Computed values

PET-OMat-S (machine-learned potential) run on Zn3MgSSe3 (space group Cm) finished: enthalpy of formation = -0.87 eV per atom
DFT-HSE06 run on WVSe2Te2 (space group P3m1) (remark: doubtful: it includes the strain energy of another functional's geometry) finished: enthalpy of formation = -0.50 eV per atom
PBEsol+D3(BJ) run on CsAsTe2 (space group R3m) finished: enthalpy of formation = -0.48 eV per atom
DFT-HSE06 run on AlAu2MgCa (space group I-4m2) (remark: doubtful: it includes the strain energy of another functional's geometry) finished: enthalpy of formation = -0.60 eV per atom
DFT-PBEsol run on SnAl2Pt9 (space group P-3m1) finished: enthalpy of formation = -0.60 eV per atom
DFT-PBEsol run on RbAsSe3 (space group Immm) finished: enthalpy of formation = -0.38 eV per atom
DFT-r2SCAN run on stannite SnCdAg2S4 finished: enthalpy of formation = -0.47 eV per atom; vs experiment: SnCdAg2S4 (phase not stated): formation enthalpy -383.3 kJ/mol (298 K)
DFT-HSE06 run on NbTa5Si4 (space group P4/m) finished: enthalpy of formation = -0.68 eV per atom
DFT-PBEsol run on Sr2PdTeO6 (space group C2/m) finished: enthalpy of formation = -1.86 eV per atom
DFT-r2SCAN run on Zn7S5Te2 (space group R3m) finished: enthalpy of formation = -0.81 eV per atom
PET-OMAD-S (machine-learned potential) run on MoHfZr (space group P3m1) finished: enthalpy of formation = 0.02 eV per atom
DFT (LDA) run on HfHgAg2STe3 (space group Cm) (remark: doubtful: it includes the strain energy of another functional's geometry) finished: enthalpy of formation = -0.27 eV per atom